Calculated properties

crystal; symmetry; method; result
Mn₂CoSn; F4̄3m, no. 216; TM; formation energy 0.00 eV per atom
RbNaHgF6; P312; HSE; mean atomic volume 19.9 Å³/atom